First-principles data

Y2Sc4InN7 (Imm2), neutral N vacancy (site 1 of 7), 28-atom cell | r2SCAN+SOC | calculated widest gap near the Fermi level: 0.378 eV | calculated gap between filled and empty levels: 0.000 eV
CdZn3Te4 (Cm), (010) surface, 6.5 Å film | r2SCAN | calculated band gap: 1.95 eV
Bi1 Te3 Y4 (#139) | HSE06 | density of states within about 0.2 eV of the Fermi level: 0.448 states/eV per atom
Fe1 Zn2(001) slab (#141), t$_{film}$ = 21.8 Å | HSEsol (remark: doubtful: it includes the strain energy of another functional's geometry) | surface energy: 1.85 J/m2
Ga3 Ge1 La3 (#44), point defect $\mathrm{Ga_{Ge}}^{0}$, 35 atoms per supercell | BEEF-vdW | density of states within about 0.4 eV of the Fermi level: 0.807 states/eV per atom
Ag2 Ge1 In2 O6(010) slab (#12), t$_{film}$ = 9.5 Å | HSE06 | electron affinity: 3.55 eV
Hf1 Se6 Ti1 V1, point defect $\mathrm{v_{Se}}^{0}$ (next to 2 Hf and 1 Ti) in a sheet, 27-atom simulation cell, with respect to the elemental phases | SevenNet-l3i5 (machine-learned potential) | formation energy: 1.66 eV
Li1 Na1 S2 (#119) | r2SCAN | volume: 25.5 Å³/atom
Nb2IrPd (P4/mmm), (110) surface, 4.0 Å film | r2SCAN | surface energy: 2.46 J/m2
Cs1 Cu1 S1 (#63), point defect $\mathrm{Se_{S}}$, sublattice concentration 1/12 | MACE-MPA-0+D3(BJ) (machine-learned potential) | substitution energy: 0.38 eV
C5 Hf6 O1(010) slab (#12), t$_{film}$ = 9.8 Å | r2SCAN | mean distance to the nearest neighbour: 2.191 Å | distance between the film's outermost nuclei: 8.025 Å | shortest distance between two atoms: 2.153 Å
Pd2CuSn4 (R-3m), (10-11) surface, 3.7 Å film | HSE06 (remark: doubtful) | density of states within about 0.2 eV of the Fermi level: 0.549 states/eV per atom
2H-AuAlO2 (P63/mmc) | r2SCAN | lattice constant a: 2.899 Å | lattice constant c: 12.23 Å | density: 9.549 g/cm³ | mean distance to the nearest neighbour: 1.969 Å | mean distance from Au to its 2 nearest neighbours: 2.115 Å
Mg1 Pd7 Te2 (#69), point defect $\mathrm{I_{Te}}$, sublattice concentration 1/6 | r2SCAN | lattice constant a: 5.676 Å | lattice constant b: 5.693 Å | lattice constant c: 22.34 Å | mean distance from the doped site to its 8 nearest neighbours: 2.837 Å | change in volume per atom: 0.962 %
Ga2 In6 Se5 Te3 (#156), point defect $\mathrm{V_{In}}^{0}$ (site 4 of 6), 48-atom simulation cell, with respect to the elemental phases | PBEsol+D3 (remark: doubtful: it includes the strain energy of another functional's geometry) | formation energy: 2.00 eV
Al2 In1 P2 Sb1(100) slab (#119), t$_{film}$ = 6.2 Å | HSE06 | surface energy: 0.76 J/m2
Ga1 La1 Ni2, (10-10) film, thickness t ≈ 11 Å (ordered-cell indices), Lu substitution at the outermost La sites | vdW-DF2 | density of states within about 0.2 eV of the Fermi level: 0.802 states/eV per atom
Au8 Ga2 Mg1 (#12) | HSE06 | calculated band gap: 0.00 eV
Ga1 Ni1 Ru1 V1(100) slab (#119), t$_{film}$ = 5.7 Å | LDA | calculated band gap: 0.00 eV
Zr3Nb2N5 (C2/m), (100) surface, 13.8 Å film | PBEsol | surface energy: 2.79 J/m2
Al1 Mn2 Mo1, (110) film, thickness ≈ 8 Å, Sn substituted for the outermost Al | r2SCAN (remark: doubtful) | work function: 4.42 eV
Cr3 Mo1 Rh4(100) slab (#139), t$_{film}$ = 9.3 Å | PBEsol (remark: not the ground state; doubtful) | mean distance to the nearest neighbour: 2.568 Å | distance between the film's outermost nuclei: 7.544 Å | shortest distance between two atoms: 2.509 Å
Au1 Rb1 S2 (#127) | HSE12s | calculated band gap: 2.27 eV
Mg1 S2 Te1 Zn2 (#44), point defect $\mathrm{Cu_{Mg}}$, sublattice concentration 1/5 | MACE-MPA-0 (machine-learned potential) | substitution energy: 1.78 eV